Computed values

crystal & system & functional & remark & log10 of the desorption rate constant in s⁻¹ (200 °C) & log10 of the desorption rate constant in s⁻¹ (300 °C) & log10 of the desorption rate constant in s⁻¹ (400 °C) \\
\hline
HCHO adsorbed on Al/Ni-terminated NiAl(110) & - & detailed balance with unit sticking on optB88-vdW//rev-vdW-DF2 & the same calculation in rev-vdW-DF2 missed its lab check on binding energies & 4.8 & 6.9 & 8.4 \\
POF3/Rh(111) & - & detailed balance with unit sticking on rev-vdW-DF2 & this method missed its lab check on binding energies; some starts fell apart, so it may be short-lived & 12.0 & 12.8 & 13.3 \\
Ru(dmbd)(CO)3 adsorbed on Ru/Si-terminated CsCl-type RuSi(110) & dmbd: 2,3-dimethylbutadiene & detailed balance with unit sticking on rev-vdW-DF2 & this method missed its lab check on binding energies & 9.4 & 10.8 & 11.8 \\
CH4 adsorbed on Si/Ti-terminated C54-TiSi2(131) (axes a < b < c) & - & detailed balance with unit sticking on optB88-vdW//rev-vdW-DF2 & the same calculation in rev-vdW-DF2 missed its lab check on binding energies & 9.8 & 10.4 & 10.9 \\
AlH2(N(CH3)2) adsorbed on Al-terminated Al3Ta(110) & - & detailed balance with unit sticking on r²SCAN+rVV10//rev-vdW-DF2 & the same calculation in rev-vdW-DF2 missed its lab check on binding energies & -10.2 & -5.3 & -1.8 \\
Zn(C2H5)F/Mo(110) & - & detailed balance with unit sticking on r²SCAN+rVV10//rev-vdW-DF2 & the same calculation in rev-vdW-DF2 missed its lab check on binding energies; some starts fell apart, so it may be short-lived & -6.1 & -2.0 & 0.8 \\
Al(CH3CH(CH2)CH3)I2 adsorbed on Al-terminated θ-CuAl2(001) & - & detailed balance with unit sticking on RPBE//rev-vdW-DF2 & the same calculation in rev-vdW-DF2 missed its lab check on binding energies & 8.7 & 10.3 & 11.4 \\
ZrF4 adsorbed on Si-terminated ZrSi2(021) (axes c < a < b) & - & detailed balance with unit sticking on rev-vdW-DF2 & this method missed its lab check on binding energies & 5.4 & 7.4 & 8.8 \\
CH3Cl* on NiSi(010) (Ni/Si termination, cell with b < a < c) & - & detailed balance with unit sticking on r²SCAN+rVV10//rev-vdW-DF2 & the same calculation in rev-vdW-DF2 missed its lab check on binding energies & 10.6 & 11.3 & 11.7 \\
CH3CH2NHCH3/Ir(111) & - & detailed balance with unit sticking on r²SCAN+rVV10//rev-vdW-DF2 & the same calculation in rev-vdW-DF2 missed its lab check on binding energies & -0.9 & 2.3 & 4.5 \\
Al(C2H5)3* on Al/Ir-terminated IrAl(110) & - & detailed balance with unit sticking on r²SCAN+rVV10//rev-vdW-DF2 & the same calculation in rev-vdW-DF2 missed its lab check on binding energies; a bond is so stretched that an adsorbate may be little more than its pieces; some starts fell apart, so it may be short-lived & -5.4 & -1.2 & 1.7 \\
CH2CCCCH2* on Co/Si-terminated CoSi2(110) & - & detailed balance with unit sticking on optB88-vdW//rev-vdW-DF2 & the same calculation in rev-vdW-DF2 missed its lab check on binding energies & -13.1 & -7.4 & -3.4 \\
(CH3)2NNH2/W(110) & - & detailed balance with unit sticking on RPBE//rev-vdW-DF2 & the same calculation in rev-vdW-DF2 missed its lab check on binding energies & 11.2 & 12.3 & 13.1 \\
CH3CH2CH3* on γ-TiAl(110) with Al termination & - & detailed balance with unit sticking on r²SCAN+rVV10//rev-vdW-DF2 & the same calculation in rev-vdW-DF2 missed its lab check on binding energies; the slab's lower magnetic state isn't used & 12.7 & 13.0 & 13.2 \\
SiH2F2 adsorbed on Si-terminated tetragonal MoSi2(112) & - & detailed balance with unit sticking on optB88-vdW//rev-vdW-DF2 & the same calculation in rev-vdW-DF2 missed its lab check on binding energies & 12.3 & 12.7 & 12.9 \\
surface-bound CH3CH(CH3)CH3 on aluminum-terminated RuAl(100) & - & detailed balance with unit sticking on r²SCAN+rVV10//rev-vdW-DF2 & the same calculation in rev-vdW-DF2 missed its lab check on binding energies & 11.5 & 12.0 & 12.4 \\
SiH3CH3/IrSi(011), Si-terminated, axes b < a < c & - & detailed balance with unit sticking on r²SCAN+rVV10//rev-vdW-DF2 & the same calculation in rev-vdW-DF2 missed its lab check on binding energies & 10.4 & 11.2 & 11.7 \\
AlH2(hfac) on Ru(0001) & hfac: hexafluoroacetylacetonate & detailed balance with unit sticking on r²SCAN+rVV10//rev-vdW-DF2 & the same calculation in rev-vdW-DF2 missed its lab check on binding energies; some starts fell apart, so it may be short-lived & -29.1 & -20.7 & -14.8 \\
Al(CH2CHCH2)(N(CH3)2)2 adsorbed on Al/Rh-terminated RhAl(110) & - & detailed balance with unit sticking on rev-vdW-DF2 & this method missed its lab check on binding energies & -11.8 & -6.0 & -2.0 \\
CH3CCH on a ScSi(010) surface terminated by both Sc and Si atoms (indexed with c < a < b) & - & detailed balance with unit sticking on optB88-vdW//rev-vdW-DF2 & the same calculation in rev-vdW-DF2 missed its lab check on binding energies & -1.2 & 2.1 & 4.3 \\
Al(CH3CH(CH2)CH3)2(Me-amd) on Al/Co-terminated CoAl(110) & Me-amd: N,N'-dimethylacetamidinate & detailed balance with unit sticking on optB88-vdW//rev-vdW-DF2 & the same calculation in rev-vdW-DF2 missed its lab check on binding energies; the program warned about an electronic state & -1.2 & 2.8 & 5.6 \\
SiClI3 adsorbed on Ni-terminated δ-Ni2Si(100) (axes b < a < c) & - & detailed balance with unit sticking on optB88-vdW//rev-vdW-DF2 & the same calculation in rev-vdW-DF2 missed its lab check on binding energies; some starts fell apart, so it may be short-lived & -2.4 & 1.0 & 3.3 \\
SiF4 adsorbed on Si-terminated NbSi2(10-12) & - & detailed balance with unit sticking on optB88-vdW//rev-vdW-DF2 & the same calculation in rev-vdW-DF2 missed its lab check on binding energies & 12.1 & 12.5 & 12.7 \\
CH3NCH2* on Co/Si-terminated CoSi(100) & - & detailed balance with unit sticking on rev-vdW-DF2 & this method missed its lab check on binding energies & -1.0 & 2.3 & 4.5 \\